First-principles data

1. the second transition state in the aqueous cleavage of the Si-As bond of SiH2(OH)-AsH2 (a cluster model of arsenic-doped silicon) by NH2O⁻, 3 further explicit waters, etchant at 1 mol/L, associative path; at this point: Si-As breaks: ωB97M-V/SMD//B3LYP-D4 Si-As Wiberg bond order (bond to the leaving group) 0.27, intrinsic atomic orbital charge on the central Si 1.27 e, intrinsic atomic orbital charge on the leaving As -0.62 e